Calculated properties

Within rev-vdW-DF2//r2SCAN+rVV10, the etch step (*NH)SiF(CH3)2 + HF(g) + H2O(g) → *NH2 + H2O(g) + SiF2(CH3)2(g) (HF breaking the last Si-N back bond, with H2O as the proton's relay) on α-cristobalite SiO2(101) at a single-silanol coverage of 4.9 groups/nm² (1.63 nm² cell) (remark: r2SCAN+rVV10 missed its lab check on barriers; a higher saddle may lie on the way) is found to have an activation energy from the adsorbed state of 0.73 eV, an E(TS) − E(separated reactants) of -0.62 eV, a reverse activation energy relative to the adsorbed products of 0.78 eV and an overall energy barrier (largest increase from any state to a subsequent one, including desorption) of 0.82 eV.